{"formula": "In2GaPAs2", "sg": "Pm", "xc": "LDA", "remark": "doubtful: it includes the strain energy of another functional's geometry", "ΔH_f [eV atom⁻¹]": -0.2}
{"formula": "InBSb2", "sg": "P3m1", "xc": "HSE12s", "near-Fermi-level density of states (DOS, window half-width ≈ 0.2 eV) [states/eV per atom]": 0.296}
{"formula": "V2Mn3Al", "sg": "P4/mmm", "xc": "r2SCAN-L", "remark": "doubtful", "magnetic moment per atom [μ_B/atom]": 0.6}
{"formula": "C20H20F6O4PS12", "sg": "P-1", "case": "at 0.5 GPa", "xc": "r2SCAN+D3(BJ)", "relative volume change [%]": -3.305}
{"formula": "monoclinic ZnAu₄Hf", "sg": "C2/m, no. 12", "xc": "r²SCAN", "bulk modulus [GPa]": 148}
{"formula": "monoclinic IrPd₂CoGe₈", "sg": "C2, no. 5", "case": "pressurized to 6 GPa", "xc": "r²SCAN", "first-shell Ir bond distance (max.) [Å]": 2.722, "relative volume change [%]": -3.953}
{"formula": "tetragonal InCu₂Y₂", "sg": "P4/mbm, no. 127", "xc": "SG4", "average volume per atom [A^3/atom]": 21}
{"formula": "AuGaF5", "sg": "P4/n", "xc": "HSE06+D3(BJ)", "remark": "doubtful: differences from other cells or methods may come from unequal k-meshes, smearings or other settings", "near-Fermi-level density of states (DOS, window half-width ≈ 0.4 eV) [states/eV per atom]": 0.087}
{"formula": "LaPdGeN", "sg": "P4/nmm", "xc": "vdW-DF3-opt2", "calculated band-gap energy [eV]": 0.0}
{"formula": "tetragonal PaAsSe", "sg": "P4/nmm, no. 129", "xc": "MACE-MPA-0 (machine-learned potential)", "bulk modulus [GPa]": 94}
{"formula": "triclinic C₅H₄P₂O₃Se₂", "sg": "P-1, no. 2", "xc": "optB88-vdW", "hole conductivity effective mass (directional harmonic mean) [m_0]": 2.466}
{"formula": "tetragonal FeMo₄W₅", "sg": "P4/mmm, no. 123", "case": "using the Nb₅Mo₄Fe cell parameters", "xc": "MS-PBEl", "magnetic moment per atom [μ_B/atom]": 0.2}
{"formula": "tetragonal Hf₂Ge", "sg": "I4/mcm, no. 140", "case": "uniaxially strained by +1.5% along [001]", "xc": "r²SCAN", "mean lateral strain ε_lat [%]": -0.309}
{"formula": "ScNaV2O7", "sg": "C2", "case": "on the lattice of ScAgV2O7", "xc": "DD-r2SCANH", "calculated band-gap energy [eV]": 5.7}
{"formula": "CaScAl6", "sg": "P4/mmm", "case": "-1.5% biaxial strain in the (001) plane", "xc": "PET-OMat-S (machine-learned potential)", "average volume per atom [A^3/atom]": 18}
{"formula": "monoclinic Zr₂VSSe₅", "sg": "Cm, no. 8", "xc": "rev-vdW-DF2", "volumetric mass density [g/cm^3]": 5.340, "average nearest-neighbor distance [Å]": 2.561, "a-axis length [Å]": 13.66, "b-axis lattice constant [Å]": 3.621, "c-axis length [Å]": 8.658, "cell angle beta (conventional cell) [deg]": 106.5}
{"formula": "NbTa5Mo6", "sg": "Immm", "case": "at 3 GPa", "xc": "HSE12s", "near-Fermi-level density of states (DOS, window half-width ≈ 0.4 eV) [states/eV per atom]": 0.656}
{"formula": "rhombohedral Mo₄Se₃", "sg": "R-3m, no. 166", "xc": "GGA-PBEsol", "near-Fermi-level density of states (DOS, window half-width ≈ 0.2 eV) [states/eV per atom]": 0.613}
{"formula": "triclinic WMoZr₁₀", "sg": "P-1, no. 2", "xc": "optB88-vdW", "calculated band-gap energy [eV]": 0.0}
{"formula": "Sr4Ca2SnGeSe8", "sg": "C2/m", "xc": "GLLB-SC", "calculated E_g (direct) [eV]": 2.850}
{"formula": "triclinic C₃₈H₄₀Cl₆N₆O₂S₂", "sg": "P-1, no. 2", "case": "pressurized to 1 GPa", "xc": "HSE06+D3(BJ)", "remark": "doubtful", "electron effective mass m* [m_0]": 1.00}
{"formula": "Pd3Al", "sg": "Pm-3m", "xc": "GGA-PBEsol", "near-Fermi-level density of states (DOS, window half-width ≈ 0.2 eV) [states/eV per atom]": 0.804, "average v_F [10⁵ m/s]": 3.524, "Voigt–Reuss–Hill shear modulus [GPa]": 63.63, "Young's modulus (Voigt–Reuss–Hill average) [GPa]": 171.9, "elastic stiffness c11 [GPa]": 237.1, "elastic stiffness c12 [GPa]": 168.8}
{"formula": "tetragonal Ru₃Mo₂", "sg": "I4/mmm, no. 139", "xc": "MACE-MPA-0 (machine-learned potential)", "remark": "without LO-TO splitting", "highest Γ-point phonon frequency [cm-1]": 205}
{"formula": "V4Mn3Ru", "sg": "Pmmm", "xc": "r²SCAN", "ΔH_f [eV atom⁻¹]": -0.2}
{"formula": "ZrSe₃", "case": "isolated sheet", "xc": "r²SCAN", "a-axis length [Å]": 3.779, "b-axis lattice constant [Å]": 5.485, "average nearest-neighbor distance [Å]": 2.542, "geometric thickness (center to center of the outermost atoms) [Å]": 6.213, "minimum first-shell distance around Zr [Å]": 2.738, "first-shell Zr bond distance (max.) [Å]": 2.908}
{"formula": "tetragonal IrLaAs", "sg": "I4₁md, no. 109", "case": "uniaxially strained by -4.5% along [100]", "xc": "r²SCAN", "strain energy per atom [meV atom⁻¹]": 12.07, "uniaxial tensile stress (negative in compression) [GPa]": -4.013}
{"formula": "8H-SiC", "sg": "P63mc", "xc": "GFN1-xTB (tight binding)", "hole conductivity effective mass (directional harmonic mean) [m_0]": 0.888, "measured": "SiC (alpha, wurtzite, P63mc): hole mass = 1 m_e (300 K)"}
{"formula": "triclinic Hg₂Cd₂Te₃S", "sg": "P1, no. 1", "xc": "HSE", "average volume per atom [A^3/atom]": 33}
{"formula": "orthorhombic InAu₂Ag", "sg": "Cmc2₁, no. 36", "xc": "HISS+SOC", "near-Fermi-level density of states (DOS, window half-width ≈ 0.2 eV) [states/eV per atom]": 0.220}
{"formula": "ScSb₃Se₄Te₂", "case": "isolated sheet, +3% in-plane uniaxial strain perpendicular to the shortest lattice vector, other dimensions fixed", "xc": "LAK", "remark": "doubtful", "E_vac − E_CBM [eV]": 4.6}
{"formula": "monoclinic Mo₄W₂Nb", "sg": "C2/m, no. 12", "case": "pressurized to 16 GPa", "xc": "SOGGA", "average volume per atom [A^3/atom]": 15}
{"formula": "CsSrCaO6Cl", "sg": "R3", "xc": "r2SCAN-L", "electron effective mass m* [m_0]": 0.76}